Simulation summary

| Formula | System | Method | Remark | Result |
|---|---|---|---|---|
| interstitial C near the interface of SiO2 on 4H-SiC(1-100) | 0.2 Å into the 4H-SiC from interface 1, bonded to 1 C + 1 O at charge +2, bonded to 1 C + 1 O + 1 Si at charge -4 | r2SCAN | one site in one model; shallow levels aren't counted; includes a wider rearrangement of the stack; probably a metastable form; its depth differs with its charge | stable charge with the Fermi level at the VBM of 4H-SiC 2 e; stable charge with the Fermi level at the CBM of 4H-SiC -3 e |
| freestanding HfO2 membrane with (100) faces and 6 cation layers, derived from the monoclinic P21/c polymorph | 1 HF adsorbed on each surface per 27 Å² cell | r2SCAN+rVV10 | not checked against measurements | mean bond length of OH bound to 2 cations (at the surface) 2.10 Å; mean Bader charge of OH bound to 2 cations (at the surface) -0.63 e |
| wurtzite GaN with Gd on 8.33% of the cation sites | (0001) film at -1% biaxial strain, one quasi-random Ga44Gd4N48 cell | r2SCAN | not checked against measurements | lattice constant a 3.210 Å; lattice constant c 5.265 Å |
| HfO2 layer on a Si(001) substrate | interface 2, the lower (001) face of Si against HfO2 | TASK | one small model of the interface; the same calculation in HSE06 missed its lab check | valence band offset (VBM of Si less that of amorphous HfO2) 2.61 eV; conduction band offset (CBM of amorphous HfO2 less that of Si) 1.70 eV |